Formula	Symmetry	System	Method	Remark	Result
Ag7AuGa2Sb	Cm	-	GGA-PBEsol	doubtful	E_mix (ref. Au₈Ga₂Sb and Ag₈Ga₂Sb, both C2/m) -10.98 meV per atom
In₂Al₃N₅	I4̄m2, no. 119	neutral nitrogen monovacancy (V_N) (site 3 of 3), 50-atom cell, from the pure elements	r²SCAN	-	formation enthalpy 3.4 eV
Y4Al2O	-	(100) film, about 11 Å thick (on the ordered crystal's own axes), with Er for the outermost Y	GGA-PBEsol	-	theoretical band gap 0.0 eV
Rh4CuAl3	Pmmm	Co substituting for Rh (next to 8 Al and 6 Rh), 1 in 16	BEEF-vdW	doubtful: it includes the strain energy of another functional's geometry	substitutional energy 1.2 eV
Mg₃Y₂	P4/mmm, no. 123	neutral magnesium monovacancy (V_Mg) (site 4 of 4), 40-atom cell, Y-rich	r2SCAN+SOC	doubtful: it includes the strain energy of another functional's geometry	formation enthalpy 1.5 eV
Sc2AlNbO7	Cm	(010) surface, 4.4 Å film	HSE	-	nearest-neighbor distance averaged over all atoms 1.825 Å; film thickness t from the outermost nuclear positions 3.140 Å; separation of the closest pair of atoms 1.736 Å
Sc₃Pt₂In	P4/mmm, no. 123	-	PET-OMat-S (machine-learned potential)	without LO-TO splitting	maximum zone-center phonon frequency (no LO-TO splitting) 260 cm-1
TiCo₂Sn(1 1 0) surface	P4/mmm, no. 123	6.5 Å film	GGA-PBEsol	-	average DOS within approximately ±0.2 eV of the Fermi level 0.663 states/eV per atom; spin polarisation in the vicinity of the Fermi level 8.05 %; maximum site-projected spin moment 0.220 μ_B
CsMg₂Cd₂As₃	Pmmm, no. 47	substitutional indium impurity at the cadmium site (In_Cd), 1 in 8	r²SCAN	-	a-axis lattice constant 4.448 Å; b 4.603 Å; length of lattice vector c 10.84 Å; mean dopant-site bond length (CN = 4) 2.726 Å; change in average atomic volume 0.846 %
Ca₂GaAl₂(0 1 0) surface	C2/m, no. 12	8.9 Å film	BEEF-vdW	-	theoretical band gap 0.0 eV
Cu₃IrIn₈	Pm3̄m, no. 221	-	GGA-PBEsol	doubtful	polycrystalline transverse sound velocity 2.003 km s⁻¹; Θ_D (elastic) 243.1 K
MgZn3O4	-	(100) film, about 11 Å thick, with Cd for the outermost Zn	r²SCAN	-	electron affinity χ 2.7 eV
Ge3Si3C4	Imm2	P substituting for Ge (site 1 of 3), 1 in 15	r2SCAN+rVV10+SOC	doubtful: it includes the strain energy of another functional's geometry	substitutional energy 0.9 eV
YCo₄Sn₂Ge₄	I4̄2m, no. 121	-	PET-OMat-S (machine-learned potential)	without LO-TO splitting	maximum zone-center phonon frequency (no LO-TO splitting) 308 cm-1
WMo₃S₃Se₅	Pm, no. 6	substitutional phosphorus impurity at the sulfur site (P_S) (site 1 of 3), 1 in 6	SevenNet-l3i5+D3(BJ) (machine-learned potential)	-	substitutional energy 1.0 eV
Mg₃Cd₃Hg₉P₂Te₁₃	P1, no. 1	far pair	CHGNet 0.3.0 (machine-learned potential)	-	E(pair) − E(isolated defects) -0.328 eV